Simulation summary

CsRbC2N2 (Pmm2) by N12 → cell volume per atom 29.2 Å^3/atom
Ba2Zn3 (R-3m) by MACE-MPA-0 (machine-learned potential) → E_f -0.13 eV atom⁻¹
Sr2IrRhN2 (Pmmm) by r2SCAN meta-GGA → E_f -0.70 eV atom⁻¹
Nb4Rh4Ga2BiSb (I-4) by MACE-MPA-0 (machine-learned potential) → E_f -0.34 eV atom⁻¹
ordered FeAl0.5Ga1.5 (C2) by DFT (PBEsol) (remark: doubtful) → E_f -0.22 eV atom⁻¹
Li2CuVS3Se (Cm) by DFT (PBEsol) → cell volume per atom 23.5 Å^3/atom
YRuIn5 (P4/mmm) by MS1 → average DOS within approximately ±0.2 eV of the Fermi level 0.386 states/eV per atom
Ca3ZnN2O (P4/mmm) by DFT (PBEsol) (remark: without LO-TO splitting) → highest-frequency Γ mode without LO–TO splitting 691 cm⁻¹
In4Al2PSb5 (P3m1), biaxially strained by +3% in the (0001) plane by DFT (PBEsol) (remark: without LO-TO splitting) → highest-frequency Γ mode without LO–TO splitting 312 cm⁻¹
In3GaP3As (Cm), +1.2% biaxial strain in the (001) plane by DFT (PBEsol) → ΔE vs. the undeformed cell 2.434 meV atom⁻¹, average in-plane normal stress (+ tensile, − compressive) 1.305 GPa
TaPt5 (Cmmm), at 2 GPa by r2SCAN meta-GGA → unit-cell parameter a 3.923 Å, lattice parameter b 11.81 Å, c-axis length 3.998 Å, ρ 20.74 g/cc, mean nearest-neighbour (NN) spacing 2.733 Å, minimum first-shell coordination distance d_min of Ta 2.712 Å
tetragonal germanium dioxide, (110) plane strained biaxially by -2.25%, remaining dimensions unchanged by rigid-ion Morse (force field) → ΔE vs. the undeformed cell 23.11 meV atom⁻¹, average in-plane normal stress (+ tensile, − compressive) -18.53 GPa